Ca₃GeN₃(0001) slab in R-3, #148, terminated by 3 Ca, with GeN₃ beneath, from the bulk band edges; DFT-HSE06; electron affinity (EA): 1.20 eV
Ca₅InPd₂(101) slab in I4/mcm, #140, Ca-terminated, with Ca and Pd beneath and, on the other side, Ca-terminated, with Pd beneath; DFT-r2SCAN; surface energy averaged over both terminations: 0.76 J/m²; azimuthally averaged mean surface stress (tensile > 0): 0.5 N/m
CsDyMo2O8 in P2/c, (10-1) surface, ending in half a plane of O over O, from the bulk band edges; DFT-r2SCAN (remark: 4f levels left out); electron affinity (EA): 3.79 eV
FeGa₃(111) slab in P4₂/mnm, #136, Ga-terminated, with 2 Ga beneath, from the bulk band edges; DFT-HSE06; ionization potential: 4.70 eV
AlAuNd(001) slab in Pnma, #62, Nd-terminated, with Au beneath; DFT-r2SCAN; outward relaxation of surface Nd atoms relative to the slab center: -0.07 Å
Tl4SiS4 in Cc, As on S's site, site 4a at 0.47 0.06 0.62, in the growth that favours it most; r2SCAN+rVV10 with HSE06 band edges; charge-state -1 formation energy (EF at the VB maximum): 1.70 eV; charge-state -2 formation energy (EF at the VB maximum): 4.30 eV
SmCrB4 in Pbam, (211) surface, ending in 2 B over SmCrB2; DFT-r2SCAN; isotropic surface stress f (tensile positive): 1.6 N/m
La₅N₉Si₃(001) slab in Cmce, #64, terminated by half a layer of La₂N₄, with Si beneath; DFT-r2SCAN; outward relaxation of surface La atoms relative to the slab center: 0.30 Å